First-principles data

crystal	case	method	remark	C11 [GPa]	C12 [GPa]	C13 [GPa]	C33 [GPa]	C44 [GPa]
wurtzite AlN with Ca on 4.17% of the cation sites and O on 4.17% of the anion sites	stress-free, one quasi-random Al46Ca2N46O2 cell, single domain	PBEsol	not checked against measurements	352	136	109	319	103